When neutral V$_\text{Sb}$ in Ba$_{3}$FeSb$_{2}$O$_{6}$ (P$\bar{3}$m1, no. 164) (supercell size: 36 atoms) is calculated with r²SCAN (remark: not the ground state), the D(E) averaged from about 0.4 eV below to about 0.4 eV above E$_{F}$ is 0.267 states/eV per atom, the spin polarization around the Fermi energy is -28.83 %, the net spin magnetisation per cell is 11.04 Bohr magnetons and the largest local spin magnetic moment μ$_{spin}$ is 3.550 Bohr magnetons.

We ran optB88-vdW on neutral V$_\text{Te}$ in B2 BaTe (supercell size: 32 atoms, chemical potential limit: Ba-rich) and found that its formation energy is 0.11 eV.

When a germanium-for-thallium substitution in TlAgLi2Cl6 (R3, no. 146) (1 out of 4) is calculated with r2SCAN+rVV10, the ΔE$_{sub}$ is 0.43 eV.

When a neutral K vacancy in KBe4As3 (P4/mmm) (32-atom cell) is calculated with r²SCAN, the mean radial displacement of the defect's first coordination shell (positive outward) is -0.007 Å and the maximum host-atom displacement is 0.043 Å.

We ran optPBE-vdW on the (100) surface of CsCuS (Cmcm) (10.5 Å film) and found that its IP is 2.44 eV.

We ran r²SCAN on a (010)-oriented surface of LaInO$_{3}$ (P2$_{1}$/m, no. 11) (8.2 Å thick) and found that its IP is 5.39 eV.

We ran GGA-PBEsol on a (010)-oriented surface of Zr$_{2}$VN$_{3}$ (Immm, no. 71) (4.5 Å thick) and found that its vacuum work function is 2.74 eV.

We ran M06-SX on Ag$_{3}$InTiSe$_{4}$ (P$\bar{4}$3m, no. 215) and found that its average electron effective mass is 1.13 m₀.

When Fe$_\text{Sn}$ in Ruddlesden–Popper Ba$_{3}$Sn$_{2}$O$_{7}$ (site fraction 1/4) is calculated with N12-SX, the theoretical energy of the lowest unoccupied state relative to the highest occupied state is 1.311 eV, the net spin magnetisation per cell is 4 Bohr magnetons and the largest local spin magnetic moment μ$_{spin}$ is 3.213 Bohr magnetons.

When a neutral Cs vacancy (9-fold site) in Cs2Sr2AsSb (P4mm) (24-atom cell) is calculated with r²SCAN (remark: doubtful: a label or description may not fit the structure that was computed), the mean radial displacement of the defect's first coordination shell (positive outward) is -0.040 Å.

When W$_\text{Mo}$ (site 2 of 6) in Nb$_{2}$Mo$_{6}$C$_{3}$N$_{5}$ (P3m1, no. 156) (x_W = 16.7%) is calculated with optB88-vdW, the D(E) averaged from about 0.4 eV below to about 0.4 eV above E$_{F}$ is 0.332 states/eV per atom.

When neutral Zn$_\text{Ga}$ in ZnGaAlSe$_{3}$Te (P1, no. 1) (supercell size: 35 atoms) is calculated with HSE, the theoretical largest spacing between adjacent energy levels near the Fermi level is 2.465 eV and the theoretical energy of the lowest unoccupied state relative to the highest occupied state is 0.000 eV.